formula, case, functional, minimum nonbonded P(ads)···H(surf) distance [Å], largest-magnitude change in P-H bond length on adsorption (signed) [Å]
PH3 adsorbed on hydroxylated α-cristobalite SiO2(101) with 4.9 single Si–OH groups per nm², "intact molecule, surface coverage 0.61 nm^-2", r2SCAN+rVV10, 2.43, -0.005